Calculations on orthorhombic Cs₂PdSb₂ (Cmcm) with AM05 (remark: doubtful: it includes the strain energy of another functional's geometry) yield a formation energy of -0.6 eV per atom. With vdW-DF3-opt1, we obtain for orthorhombic Ge₂HfZr (Pmc2₁) ((2,2) superlattice) (remark: doubtful: it includes the strain energy of another functional's geometry) a formation energy of -0.8 eV per atom. With RPA@PBEsol, we obtain for hexagonal Al₂GeMn (P6₃/mmc) (remark: doubtful: it includes the strain energy of another functional's geometry) a formation energy of -0.2 eV per atom. With EAM (force field), we obtain for rhombohedral Cu₂Pt₃ (R3̄m) a shear modulus (Hill average) of 54.27 GPa, a Young's modulus (Hill average) of 148.2 GPa, an elastic constant C11 of 283.6 GPa, an elastic constant C12 of 155.4 GPa, an elastic constant C13 of 128.7 GPa and an elastic constant C33 of 260.0 GPa. With PBEsol, we obtain for monoclinic CuGeNiZn₂ (P2/m) ((1,1) superlattice) a bulk modulus of 127 GPa. With r2SCAN, we obtain for tetragonal BrClIn₂ (P4/mmm) ((1,1) superlattice) a mean electron effective mass of 0.30 electron masses. Calculations on BaSrCaIn2Sb4 (P21/m) (2 + 2 superlattice) with PBEsol yield a volume of 32 Å³ per atom. With r2SCAN, we obtain for CoSi2 (I4/mcm) a density of 5.387 g/cm³, a mean distance to the nearest neighbour of 2.374 Å, a lattice constant a of 5.436 Å, a lattice constant c of 4.803 Å and a mean distance from Si to its 15 nearest neighbours of 2.726 Å. When CoSi2 (cubic, Fm-3m) is measured, the density is 4.94 g/cm³ (theoretical density). Calculations on orthorhombic AuNiPt₈Ru₂ (Pmm2) ((1,1) superlattice) with PBEsol yield a density of states within about 0.4 eV of the Fermi level of 1.475 states/eV per atom, a spin polarisation near the Fermi level of -6.37 % and a largest spin moment on one atom of 0.662 μB. With r2SCAN+D3(BJ), we obtain for a sheet of Ag2BrI (two layers, parallel, I over a hollow) (remark: doubtful) an electron affinity of 4.7 eV. Calculations on BaSrRuNbO6 (R-3m) (2 + 2 superlattice) with PBEsol yield a formation energy of -2.6 eV per atom. Calculations on Ru2BC (P-6m2) (4 + 4 superlattice) with MACE-MPA-0 (machine-learned potential) yield a volume of 10 Å³ per atom. Calculations on orthorhombic CrVW₆ (Pmmn) ((2,2) superlattice) with r2SCAN yield a volume of 15 Å³ per atom. With HSE06, we obtain for tetragonal BaO₄W (remark: doubtful: the pseudopotential, basis or grid may have caused an error) a calculated band gap of 5.8 eV. With LDA, we obtain for tetragonal Fe₃IrTi₄ (P4/mmm) a bulk modulus of 232 GPa. With PBEsol, we obtain for tetragonal CoMnRu₄Sb₂ (P4/mmm) ((2,2) superlattice) (remark: not the ground state) a net magnetic moment of 0.7 μB per atom. Calculations on hexagonal AuGa₂PdZr₂ (P6̄m2) ((1,1) superlattice) with mBEEF yield a density of states within about 0.4 eV of the Fermi level of 0.577 states/eV per atom. With MACE-MPA-0+D3(BJ) (machine-learned potential), we obtain for monoclinic GeSSe (Pc) ((1,1) superlattice) a shear modulus (Hill average) of 9.21 GPa, a Young's modulus (Hill average) of 23.51 GPa, a highest zone-centre vibration of the computed cell of 380.4 cm⁻¹ and a Poisson's ratio (Hill average) of 0.277. Calculations on hexagonal NbS (P6̄m2) with r2SCAN yield a formation energy of -1.1 eV per atom. Calculations on monoclinic GaLaSeTe (Pm) ((2,2) superlattice) with PBEsol yield a volume of 26 Å³ per atom. With LDA, we obtain for a sheet of BSe an electron affinity of 3.3 eV. With OFR2, we obtain for Sc2VPO8 (I-4m2) (1 + 1 superlattice) a mean electron effective mass of 1.58 electron masses. With PBEsol, we obtain for ZnGa2Se4 (P-42m) a volume of 23 Å³ per atom. Calculations on tetragonal Ga₂S₂Se₂Zn (P4̄2m) ((2,2) superlattice) with HSE06 yield a formation energy of -0.8 eV per atom.